Calculated properties

Compound	Symmetry	Case	Functional	Remark	Result
HfNb2Ge2	P4/mbm	-	DFT-r2SCAN	-	total magnetic moment per atom 0.00 μB per atom
YBO3	Cm	spin polarisation off	DFT-r2SCAN	-	theoretical E_g^dir 6.03 eV
K2TiS3	Amm2	-	DFT-r2SCAN	-	density 2.28 g/cc; energy relative to competing phases 38 meV atom⁻¹; crystal binding energy relative to isolated atoms 4.10 eV/atom
Ag2BaSiSe4	I-42m	-	DFT-HSE06	-	E_form -0.93 eV/atom
RbTiO2	I-42d	-	DFT-r2SCAN	-	density 3.97 g/cc; crystal binding energy relative to isolated atoms 5.28 eV/atom; density of states at the Fermi level 0.271 per eV per atom
RaPbSe2	R-3m	-	r2SCANh	-	theoretical E_gap 2.28 eV
Be3NbN3	P-3m1	-	DFT-r2SCAN	-	total magnetic moment per atom 0.00 μB per atom
CoBeP	F-43m	-	DFT-r2SCAN	the magnetic order is undecided	total magnetic moment per atom 0.00 μB per atom
CaCu5As3	Cmcm	-	r2SCAN+rVV10	-	V/N 15.9 Å3/atom
RbCrI3	P-1	-	DFT-r2SCAN	-	theoretical E_gap 1.34 eV
Cs2GaSbBr6	R-3	-	rev-vdW-DF2	-	density 4.22 g/cc; energy relative to competing phases 53 meV atom⁻¹
SrHBr	P4/nmm	-	HSE06+D3	-	theoretical E_gap 4.68 eV